Calculated properties

With DFT (r2SCAN), we obtain for IrPtAl2 (space group Fm-3m) (1 + 1 superlattice) a heat of formation of -0.96 eV atom⁻¹. With DFT (r2SCAN), we obtain for CoPdNi2 (space group R-3m) an electronic density of states near the Fermi level (within about 0.4 eV) of 1.036 states/eV per atom, a spin polarization P close to the Fermi level of -68.98 % and a largest atomic spin magnetic moment of 2.037 μB. Calculations on GeSe2 (space group P4_2/nmc) with TASK yield a median energy of optical excitations of 5.912 eV. With DFT (r2SCAN), we obtain for Ta5VPdAu (space group Pmm2) (1 + 1 superlattice) an average volume per atom of 17.0 Å³ per atom. With r2SCAN+SOC, we obtain for Y2FeAg (space group P4/mmm) a total magnetic moment per atom of 0.27 μ_B/atom. Calculations on ScSbIn2O6 (space group R3) (2 + 2 superlattice) with DFT (r2SCAN) yield an average volume per atom of 13.1 Å³ per atom. Calculations on CaRhSi (space group P4/nmm) with HSE12 yield an electronic density of states near the Fermi level (within about 0.4 eV) of 0.331 states/eV per atom. Calculations on VRuCoPt (space group Pmmm) with DFT (r2SCAN) yield a heat of formation of -0.27 eV atom⁻¹. With DFT (PBEsol), we obtain for TiS (space group P6_3/mmc) an electronic density of states near the Fermi level (within about 0.4 eV) of 0.563 states/eV per atom. Calculations on NaCaCl3 (space group R3c) with DFT (PBEsol) yield a reciprocal of the direction-averaged inverse hole effective mass of 1.276 mₑ. Calculations on TiPtCuAu (space group I-4m2) with LAK yield an electronic density of states near the Fermi level (within about 0.4 eV) of 0.577 states/eV per atom, a spin polarization P close to the Fermi level of 24.92 % and a largest atomic spin magnetic moment of 0.441 μB. Calculations on GePbC (space group I4_1md) with DFT-LDA (remark: doubtful: the cell's symmetry or starting geometry may have kept it from a lower structure) yield an electronic density of states near the Fermi level (within about 0.4 eV) of 0.441 states/eV per atom. With DFT (r2SCAN), we obtain for W2IrRh (space group Pmma) (1 + 1 superlattice) a density ρ of 18.56 g/cm3, a mean nearest-neighbour distance of 2.715 Å, a lattice constant a of 4.450 Å, a b-axis lattice constant of 5.523 Å, a lattice parameter c of 4.827 Å and an average distance from Ir to its 12 nearest neighbors of 2.759 Å. With hybrid DFT (HSE06), we obtain for Ba4SeSTe2 (space group Pmm2) a calculated band gap Eg of 2.37 eV. With SevenNet-0 (machine-learned potential), we obtain for Al3Ga3N3P2As (space group Pm) (1 + 1 superlattice) a heat of formation of -0.44 eV atom⁻¹. With HSE12s+SOC, we obtain for Hf2Ti2In2AlGa (space group Pmm2) (2 + 2 superlattice) an electronic density of states near the Fermi level (within about 0.4 eV) of 0.520 states/eV per atom. With rSCAN, we obtain for HfBiSb (space group P4/nmm) (1 + 1 superlattice) a calculated band gap Eg of 0.00 eV. Calculations on Be8CoIrAl2 (space group P-4m2) (2 + 2 superlattice) with hybrid DFT (HSE06) yield a calculated band gap Eg of 0.67 eV. With SCAN+rVV10, we obtain for Ta3Ti3Ge2 (space group R-3) (2 + 2 superlattice) an electronic density of states near the Fermi level (within about 0.4 eV) of 1.130 states/eV per atom. With PET-OMAD-S (machine-learned potential), we obtain for ScTi3P2 (space group I4mm) an average volume per atom of 15.2 Å³ per atom. With DFT (PBEsol), we obtain for UNiP2 (space group P4/nmm) a lattice constant a of 3.695 Å, a lattice parameter c of 8.959 Å, a density ρ of 9.736 g/cm3, a mean nearest-neighbour distance of 2.502 Å and an average distance from Ni to its 4 nearest neighbors of 2.301 Å. Calculations on zircon-type LuVO4 with DFT (r2SCAN) (remark: doubtful) yield a reciprocal of the direction-averaged inverse hole effective mass of 6.463 mₑ. Experiment gives InSe (phase not stated) an electron mass of 0.143 m_e. With DFT (PBEsol), we obtain for InSe (space group Pnnm) (remark: doubtful: it relaxed to a cell whose proportions differ from the given one's by over 8%) a me* of 0.15 mₑ. Experiment gives CsCN (Pm-3m) a formation enthalpy of -121 kJ/mol (298.15 K). With DFT (PBEsol), we obtain for CsCN (space group R3m) a heat of formation of -0.24 eV atom⁻¹.